First-principles data

Compound & System & Functional & Remark & Mean Born dynamical charge of tungsten in the a direction [e] & Mean tungsten dynamical effective charge along the b axis [e] & ⟨Z*$_{cc}$⟩ of W [e] & Mean Born dynamical charge of oxygen in the a direction [e] & Mean oxygen dynamical effective charge along the b axis [e] & ⟨Z*$_{cc}$⟩ of O [e] \\
\hline
(Ga, W) co-doped rutile TiO$_2$ with 2 Ga and 1 W on Ti sites in 16 formula units & most stable configuration found, relaxed to zero stress, Fmm2, undistorted rutile cell axes a ≤ b & PBEsol on r2SCAN+rVV10 geometries & not checked against measurements & 8.47 & 8.47 & 8.84 & -2.94 & -2.94 & -3.54 \\